Simulation summary

## pristine Mo(110), RuO4 adsorbed, surface cell area 1.12 nm²
r²SCAN+rVV10 results
shortest distance from the molecule's O to the surface's Mo: 1.83 angstrom
shortest distance from the molecule's Ru to the surface's Mo: 2.56 angstrom
percentage elongation of the most stretched Ru-O bond of the adsorbate: 18 %
Bader charge of the adsorbate: -2.75 e